DFT results

## ZrGa2 [P6/mmm]
AM05 results
formation energy: -0.6 eV atom⁻¹

## Hg2Cd3S2Te3 [Imm2]
r²SCAN+SOC results
formation energy: -0.5 eV atom⁻¹